Calculated properties

interstitial H in amorphous InGaZnO4 (cooled at 3 K/ps) (168-atom sample no. 7) was studied in HSE06 (remark: a learned potential made the glass; the activation energy is too high, to judge by measurements), where its percolation barrier for migration, referenced to the deepest site, charge +1 equals 1.15 eV.